DFT results

At the DFT (r2SCAN) level, Ba2NbMoO6 (Fm-3m) shows a formation energy of -2.93 eV per atom.

According to r2SCAN+rVV10, RhNbF8 (P-1) has a density of 4.24 g/cm³, an energy above competing phases of 24 meV/atom and a cohesive energy of 4.69 eV/atom.

At the DFT (r2SCAN) level, Al2YO3N (Cmcm) shows a shear modulus of 144 GPa and a Young's modulus of 357 GPa.

At the r2SCAN+rVV10 level, Zn3Mn2Sb4 (Cm) shows a formation energy of -0.08 eV per atom.

At the r2SCAN+rVV10 level, Hf2PtS5 (P-1) shows a volume of 22.3 Å³ per atom.

At the HSE06 fit to orders level, Re2LaLiO6 (R3) (transition: either) shows a mean-field ordering temperature by the fit to orders in HSE06 of 1502 K, a Curie-Weiss temperature by the fit to orders in HSE06 of -1707 K and a magnon bandwidth by the fit to orders in HSE06 of 265 meV.

At the DFT (r2SCAN) level, Sn2MgBaSe6 (C2/m) shows a density of 4.68 g/cm³, an energy above competing phases of 33 meV/atom and a cohesive energy of 3.56 eV/atom.

According to DFT (r2SCAN), Pt4Cr3W (C2/m) has a density of 15.63 g/cm³, an energy above competing phases of 323 meV/atom, a cohesive energy of 5.24 eV/atom and a states at Fermi level of 0.68 per eV per atom.

According to r2SCAN+DMFT at 600 K with a fixed double counting, paramagnetic, GaMn2Zr3N (Fd-3m) (double counting: fixed, bands: r2scan, kelvin: 600) has a paramagnet's gap by DMFT of 0.0 eV, a lasting local moment by DMFT of 2.11 μB and an instantaneous local moment by DMFT of 2.83 μB.

At the r2SCAN+rVV10 level, Bi2SiS5 (P21/c) shows a formation energy of -0.53 eV per atom.

According to r2SCAN+U+rVV10, VSbO4Se (P2) has a formation energy of -1.72 eV per atom.

According to r2SCAN+rVV10, Sn4As2Se (R-3m) has a formation energy of -0.07 eV per atom.